DFT results

* CoSnF4 (P-1): r2SCAN+U elastic constant (C24) 6.8 GPa, elastic constant (C25) 8.3 GPa, elastic constant (C26) 6.0 GPa, elastic constant (C34) 2.6 GPa, elastic constant (C35) 14.5 GPa, elastic constant (C36) 1.9 GPa
* NbMn2Pt9 (P4/mmm): r²SCAN elastic constant (C11) 335 GPa, elastic constant (C12) 192 GPa, elastic constant (C13) 192 GPa, elastic constant (C33) 329 GPa, elastic constant (C44) 119 GPa, elastic constant (C66) 122 GPa
* LaAuZn2 (Cmcm): r²SCAN elastic constant (C11) 136 GPa, elastic constant (C12) 56.7 GPa, elastic constant (C13) 64.9 GPa, elastic constant (C22) 138 GPa, elastic constant (C23) 62.5 GPa, elastic constant (C33) 98.4 GPa
* Sm2Fe3Si5 (P4/mnc): r²SCAN elastic constant (C11) 272 GPa, elastic constant (C12) 42.9 GPa, elastic constant (C13) 71.4 GPa, elastic constant (C33) 201 GPa, elastic constant (C44) 108 GPa, elastic constant (C66) 97.1 GPa
* Y3ScS4 (Cmmm): r²SCAN elastic constant (C44) 28.9 GPa, elastic constant (C55) 106 GPa, elastic constant (C66) 28.2 GPa
* SrVF7 (P2_1/m): r²SCAN elastic constant (C11) 82.4 GPa, elastic constant (C12) 34.9 GPa, elastic constant (C13) 34.2 GPa, elastic constant (C22) 105 GPa, elastic constant (C23) 44.7 GPa, elastic constant (C33) 107 GPa
* AgSb2Te3 (Immm): r2SCAN+rVV10 elastic constant (C11) 77.9 GPa, elastic constant (C12) 32.7 GPa, elastic constant (C13) 61.1 GPa, elastic constant (C22) 110 GPa, elastic constant (C23) 19.1 GPa, elastic constant (C33) 83.8 GPa
* ZrCo6Si6 (P6/mmm): r²SCAN elastic constant (C11) 390 GPa, elastic constant (C12) 105 GPa, elastic constant (C13) 118 GPa, elastic constant (C33) 533 GPa, elastic constant (C44) 131 GPa
* Co3Ni (I4/mmm): r²SCAN elastic constant (C11) 278 GPa, elastic constant (C12) 185 GPa, elastic constant (C13) 181 GPa, elastic constant (C33) 303 GPa, elastic constant (C44) 160 GPa, elastic constant (C66) 164 GPa
* TaCuAu4 (P4/mmm): r²SCAN elastic constant (C11) 211 GPa, elastic constant (C12) 142 GPa, elastic constant (C13) 151 GPa, elastic constant (C33) 191 GPa, elastic constant (C44) 59.4 GPa, elastic constant (C66) 39.5 GPa
* Ta3AlB8 (P6/mmm): r²SCAN elastic constant (C11) 597 GPa, elastic constant (C12) 71.2 GPa, elastic constant (C13) 167 GPa, elastic constant (C33) 397 GPa, elastic constant (C44) 116 GPa
* SrAg10Zn2 (Fmmm): r²SCAN elastic constant (C44) 41.1 GPa, elastic constant (C55) 16.1 GPa, elastic constant (C66) 17.1 GPa